r²SCAN + Boltzmann transport with a constant mean free path gives Y3InC (Pm-3m, No. 221) (r2SCAN structure) (remark: this method missed its lab check; its Fermi surface is small, so slight doping could change this greatly) a 295 K ordinary Hall coeff. (low field, − for electrons, + for holes) of -194 ×10⁻¹⁰ m³/C.
HSE06 + Boltzmann transport with a constant relaxation time predicts that LuCd2 (P6/mmm, No. 191) (r2SCAN structure) (remark: the same calculation in r2SCAN missed its lab check on Hall coefficients for a constant mean free path; the lattice has imaginary phonons at 295 K in one or more functionals; the mean Hall coefficient's sign depends on the scattering that is assumed) has an ordinary low-field Hall coefficient RH for B ∥ a at 295 K (negative for electrons) of -0.997 ×10⁻¹⁰ m³/C, an ordinary weak-field Hall coefficient at 295 K with the field along the c axis (negative for electron-like carriers) of 2.30 ×10⁻¹⁰ m³/C and a directional mean of the ordinary Hall coefficient for ωcτ ≪ 1 at 295 K (RH < 0 for electrons) of 0.103 ×10⁻¹⁰ m³/C.
HSE06 + Boltzmann transport with a constant relaxation time gives SrHg2 (P6/mmm) (r2SCAN structure) (remark: the same calculation in r2SCAN missed its lab check on Hall coefficients for a constant mean free path; the lattice has imaginary phonons at 295 K in one or more functionals; a component's sign depends on the scattering that is assumed) an ordinary low-field Hall coefficient RH for B ∥ a at 295 K (negative for electrons) of 1.50 ×10⁻¹⁰ m³/C, an ordinary weak-field Hall coefficient at 295 K with the field along the c axis (negative for electron-like carriers) of 15.3 ×10⁻¹⁰ m³/C and a directional mean of the ordinary Hall coefficient for ωcτ ≪ 1 at 295 K (RH < 0 for electrons) of 6.11 ×10⁻¹⁰ m³/C.
r²SCAN + spin-orbit coupling + Boltzmann transport with a constant mean free path predicts that Re3As7 (Im-3m) (r2SCAN structure) (remark: the same calculation in r2SCAN missed its lab check; the mean Hall coefficient's sign depends on the scattering that is assumed) has a 295 K ordinary Hall coeff. (low field, − for electrons, + for holes) of -7.03 ×10⁻¹⁰ m³/C.
LAK + Boltzmann transport with a constant mean free path gives AlB2-type yttrium diboride (r2SCAN structure) (remark: the same calculation in r2SCAN missed its lab check; the mean Hall coefficient's sign depends on the scattering that is assumed) an ordinary low-field Hall coefficient RH for B ∥ a at 295 K (negative for electrons) of 0.947 ×10⁻¹⁰ m³/C, an ordinary weak-field Hall coefficient at 295 K with the field along the c axis (negative for electron-like carriers) of -0.774 ×10⁻¹⁰ m³/C and a directional mean of the ordinary Hall coefficient for ωcτ ≪ 1 at 295 K (RH < 0 for electrons) of 0.373 ×10⁻¹⁰ m³/C.
r²SCAN + Boltzmann transport with a constant mean free path predicts that SrIn4 (C2/m, No. 12) (r2SCAN structure, axes b < c < a) (remark: this method missed its lab check; the mean Hall coefficient's sign depends on the scattering that is assumed; the bands' parts of the mean Hall coefficient nearly cancel, so unequal scattering could change even its sign; so anisotropic that a polycrystal's value can lie far from the mean) has a directional mean of the ordinary Hall coefficient for ωcτ ≪ 1 at 295 K (RH < 0 for electrons) of -1.12 ×10⁻¹⁰ m³/C.
PBEsol + Boltzmann transport with a constant relaxation time predicts that Ti3AuH3 (Pm-3n, No. 223) (r2SCAN structure) (remark: the same calculation in r2SCAN missed its lab check on Hall coefficients for a constant mean free path) has a 295 K ordinary Hall coeff. (low field, − for electrons, + for holes) of 5.03 ×10⁻¹⁰ m³/C.
r²SCAN + Boltzmann transport with a constant mean free path predicts that α-gallium (r2SCAN structure, axes a < c < b) (remark: this method missed its lab check; a component's sign depends on the scattering that is assumed; the bands' parts of the mean Hall coefficient nearly cancel, so unequal scattering could change even its sign; so anisotropic that a polycrystal's value can lie far from the mean) has an ordinary low-field Hall coefficient RH for B ∥ a at 295 K (negative for electrons) of -0.725 ×10⁻¹⁰ m³/C, a weak-field ordinary Hall coefficient at 295 K with the magnetic field along the b axis of 2.20 ×10⁻¹⁰ m³/C, an ordinary weak-field Hall coefficient at 295 K with the field along the c axis (negative for electron-like carriers) of -3.05 ×10⁻¹⁰ m³/C and a directional mean of the ordinary Hall coefficient for ωcτ ≪ 1 at 295 K (RH < 0 for electrons) of -0.525 ×10⁻¹⁰ m³/C.
r²SCAN + spin-orbit coupling + Boltzmann transport with a constant relaxation time predicts that LaNi5P3 (Cmcm) (r2SCAN structure, axes a < c < b) (remark: the same calculation in r2SCAN missed its lab check on Hall coefficients for a constant mean free path) has an ordinary low-field Hall coefficient RH for B ∥ a at 295 K (negative for electrons) of 4.01 ×10⁻¹⁰ m³/C, a weak-field ordinary Hall coefficient at 295 K with the magnetic field along the b axis of -0.094 ×10⁻¹⁰ m³/C, an ordinary weak-field Hall coefficient at 295 K with the field along the c axis (negative for electron-like carriers) of 3.36 ×10⁻¹⁰ m³/C and a directional mean of the ordinary Hall coefficient for ωcτ ≪ 1 at 295 K (RH < 0 for electrons) of 2.42 ×10⁻¹⁰ m³/C.
LAK + Boltzmann transport with a constant relaxation time gives Lu2Zn17 (R-3m, No. 166) (r2SCAN structure) (remark: the same calculation in r2SCAN missed its lab check on Hall coefficients for a constant mean free path; the mean Hall coefficient's sign depends on the scattering that is assumed) an ordinary low-field Hall coefficient RH for B ∥ a at 295 K (negative for electrons) of -0.423 ×10⁻¹⁰ m³/C, an ordinary weak-field Hall coefficient at 295 K with the field along the c axis (negative for electron-like carriers) of -0.086 ×10⁻¹⁰ m³/C and a directional mean of the ordinary Hall coefficient for ωcτ ≪ 1 at 295 K (RH < 0 for electrons) of -0.311 ×10⁻¹⁰ m³/C.
PBEsol + Boltzmann transport with a constant mean free path predicts that Nb3Te4 (P63/m, No. 176) (r2SCAN structure) (remark: the same calculation in r2SCAN missed its lab check; without dispersion, so weakly bound layers or chains may lie too far apart; a component's sign depends on the scattering that is assumed; so anisotropic that a polycrystal's value can lie far from the mean) has an ordinary low-field Hall coefficient RH for B ∥ a at 295 K (negative for electrons) of -0.821 ×10⁻¹⁰ m³/C, an ordinary weak-field Hall coefficient at 295 K with the field along the c axis (negative for electron-like carriers) of 112 ×10⁻¹⁰ m³/C and a directional mean of the ordinary Hall coefficient for ωcτ ≪ 1 at 295 K (RH < 0 for electrons) of 36.7 ×10⁻¹⁰ m³/C.
LAK + Boltzmann transport with a constant mean free path predicts that lanthanum hexaboride (Pm-3m, No. 221) (r2SCAN structure) (remark: the same calculation in r2SCAN missed its lab check) has a 295 K ordinary Hall coeff. (low field, − for electrons, + for holes) of -1.85 ×10⁻¹⁰ m³/C.
r²SCAN + spin-orbit coupling + Boltzmann transport with a constant mean free path predicts that Sc9Ni5Ge8 (Immm, No. 71) (r2SCAN structure, axes a < b < c) (remark: the same calculation in r2SCAN missed its lab check; a component's sign depends on the scattering that is assumed; may not be converged; so anisotropic that a polycrystal's value can lie far from the mean) has an ordinary low-field Hall coefficient RH for B ∥ a at 295 K (negative for electrons) of 6.89 ×10⁻¹⁰ m³/C, a weak-field ordinary Hall coefficient at 295 K with the magnetic field along the b axis of -1.34 ×10⁻¹⁰ m³/C, an ordinary weak-field Hall coefficient at 295 K with the field along the c axis (negative for electron-like carriers) of 1.11 ×10⁻¹⁰ m³/C and a directional mean of the ordinary Hall coefficient for ωcτ ≪ 1 at 295 K (RH < 0 for electrons) of 2.22 ×10⁻¹⁰ m³/C.
HSE06 + Boltzmann transport with a constant mean free path gives AlB2-type hafnium diboride (r2SCAN structure) (remark: the same calculation in r2SCAN missed its lab check) an ordinary low-field Hall coefficient RH for B ∥ a at 295 K (negative for electrons) of -16.0 ×10⁻¹⁰ m³/C, an ordinary weak-field Hall coefficient at 295 K with the field along the c axis (negative for electron-like carriers) of -9.62 ×10⁻¹⁰ m³/C and a directional mean of the ordinary Hall coefficient for ωcτ ≪ 1 at 295 K (RH < 0 for electrons) of -13.9 ×10⁻¹⁰ m³/C.
LAK + Boltzmann transport with a constant mean free path predicts that Ca3Rh8B6 (Fmmm) (r2SCAN structure, axes a < b < c) (remark: the same calculation in r2SCAN missed its lab check) has an ordinary low-field Hall coefficient RH for B ∥ a at 295 K (negative for electrons) of 8.47 ×10⁻¹⁰ m³/C, a weak-field ordinary Hall coefficient at 295 K with the magnetic field along the b axis of 0.777 ×10⁻¹⁰ m³/C, an ordinary weak-field Hall coefficient at 295 K with the field along the c axis (negative for electron-like carriers) of 1.33 ×10⁻¹⁰ m³/C and a directional mean of the ordinary Hall coefficient for ωcτ ≪ 1 at 295 K (RH < 0 for electrons) of 3.52 ×10⁻¹⁰ m³/C.
r²SCAN + Boltzmann transport with a constant relaxation time predicts that YRu2Si2 (I4/mmm, No. 139) (r2SCAN structure) (remark: this method missed its lab check on Hall coefficients for a constant mean free path) has an ordinary low-field Hall coefficient RH for B ∥ a at 295 K (negative for electrons) of 2.51 ×10⁻¹⁰ m³/C, an ordinary weak-field Hall coefficient at 295 K with the field along the c axis (negative for electron-like carriers) of 1.37 ×10⁻¹⁰ m³/C and a directional mean of the ordinary Hall coefficient for ωcτ ≪ 1 at 295 K (RH < 0 for electrons) of 2.13 ×10⁻¹⁰ m³/C.
HSE06 + Boltzmann transport with a constant mean free path predicts that Pt2Al (Pmma, No. 51) (r2SCAN structure, axes b < c < a) (remark: the same calculation in r2SCAN missed its lab check; the mean Hall coefficient's sign depends on the scattering that is assumed) has an ordinary low-field Hall coefficient RH for B ∥ a at 295 K (negative for electrons) of 1.54 ×10⁻¹⁰ m³/C, a weak-field ordinary Hall coefficient at 295 K with the magnetic field along the b axis of 4.04 ×10⁻¹⁰ m³/C, an ordinary weak-field Hall coefficient at 295 K with the field along the c axis (negative for electron-like carriers) of 16.6 ×10⁻¹⁰ m³/C and a directional mean of the ordinary Hall coefficient for ωcτ ≪ 1 at 295 K (RH < 0 for electrons) of 7.40 ×10⁻¹⁰ m³/C.
PBEsol + Boltzmann transport with a constant mean free path gives Rh2Sb (Pnma) (r2SCAN structure, axes b < a < c) (remark: the same calculation in r2SCAN missed its lab check) an ordinary low-field Hall coefficient RH for B ∥ a at 295 K (negative for electrons) of -0.249 ×10⁻¹⁰ m³/C, a weak-field ordinary Hall coefficient at 295 K with the magnetic field along the b axis of 10.3 ×10⁻¹⁰ m³/C, an ordinary weak-field Hall coefficient at 295 K with the field along the c axis (negative for electron-like carriers) of 3.29 ×10⁻¹⁰ m³/C and a directional mean of the ordinary Hall coefficient for ωcτ ≪ 1 at 295 K (RH < 0 for electrons) of 4.46 ×10⁻¹⁰ m³/C.
r²SCAN + Boltzmann transport with a constant relaxation time gives Ti3Rh5 (Pbam) (r2SCAN structure, axes c < a < b) (remark: this method missed its lab check on Hall coefficients for a constant mean free path) an ordinary low-field Hall coefficient RH for B ∥ a at 295 K (negative for electrons) of 4.83 ×10⁻¹⁰ m³/C, a weak-field ordinary Hall coefficient at 295 K with the magnetic field along the b axis of 2.59 ×10⁻¹⁰ m³/C, an ordinary weak-field Hall coefficient at 295 K with the field along the c axis (negative for electron-like carriers) of 6.41 ×10⁻¹⁰ m³/C and a directional mean of the ordinary Hall coefficient for ωcτ ≪ 1 at 295 K (RH < 0 for electrons) of 4.61 ×10⁻¹⁰ m³/C.
r²SCAN + spin-orbit coupling + Boltzmann transport with a constant relaxation time gives Zr5Pt3 (P63/mcm, No. 193) (r2SCAN structure) (remark: the same calculation in r2SCAN missed its lab check on Hall coefficients for a constant mean free path; may not be converged; so anisotropic that a polycrystal's value can lie far from the mean) an ordinary low-field Hall coefficient RH for B ∥ a at 295 K (negative for electrons) of -0.657 ×10⁻¹⁰ m³/C, an ordinary weak-field Hall coefficient at 295 K with the field along the c axis (negative for electron-like carriers) of 3.42 ×10⁻¹⁰ m³/C and a directional mean of the ordinary Hall coefficient for ωcτ ≪ 1 at 295 K (RH < 0 for electrons) of 0.703 ×10⁻¹⁰ m³/C.
LAK + Boltzmann transport with a constant mean free path predicts that SrPdCd2 (Cmcm, No. 63) (r2SCAN structure, axes a < c < b) (remark: the same calculation in r2SCAN missed its lab check; the mean Hall coefficient's sign depends on the scattering that is assumed; so anisotropic that a polycrystal's value can lie far from the mean) has an ordinary low-field Hall coefficient RH for B ∥ a at 295 K (negative for electrons) of -1.01 ×10⁻¹⁰ m³/C, a weak-field ordinary Hall coefficient at 295 K with the magnetic field along the b axis of -0.623 ×10⁻¹⁰ m³/C, an ordinary weak-field Hall coefficient at 295 K with the field along the c axis (negative for electron-like carriers) of 1.39 ×10⁻¹⁰ m³/C and a directional mean of the ordinary Hall coefficient for ωcτ ≪ 1 at 295 K (RH < 0 for electrons) of -0.080 ×10⁻¹⁰ m³/C.
LAK + Boltzmann transport with a constant relaxation time predicts that WAl12 (Im-3, No. 204) (r2SCAN structure) (remark: the same calculation in r2SCAN missed its lab check on Hall coefficients for a constant mean free path) has a 295 K ordinary Hall coeff. (low field, − for electrons, + for holes) of -4.19 ×10⁻¹⁰ m³/C.
HSE06 + Boltzmann transport with a constant relaxation time predicts that Lu2Ni2In (P4/mbm) (r2SCAN structure) (remark: the same calculation in r2SCAN missed its lab check on Hall coefficients for a constant mean free path) has an ordinary low-field Hall coefficient RH for B ∥ a at 295 K (negative for electrons) of -2.63 ×10⁻¹⁰ m³/C, an ordinary weak-field Hall coefficient at 295 K with the field along the c axis (negative for electron-like carriers) of -7.32 ×10⁻¹⁰ m³/C and a directional mean of the ordinary Hall coefficient for ωcτ ≪ 1 at 295 K (RH < 0 for electrons) of -4.20 ×10⁻¹⁰ m³/C.
PBEsol + Boltzmann transport with a constant relaxation time predicts that α-MgPd3 (r2SCAN structure) (remark: the same calculation in r2SCAN missed its lab check on Hall coefficients for a constant mean free path; the mean Hall coefficient's sign depends on the scattering that is assumed) has an ordinary low-field Hall coefficient RH for B ∥ a at 295 K (negative for electrons) of -2.46 ×10⁻¹⁰ m³/C, an ordinary weak-field Hall coefficient at 295 K with the field along the c axis (negative for electron-like carriers) of -2.89 ×10⁻¹⁰ m³/C and a directional mean of the ordinary Hall coefficient for ωcτ ≪ 1 at 295 K (RH < 0 for electrons) of -2.60 ×10⁻¹⁰ m³/C.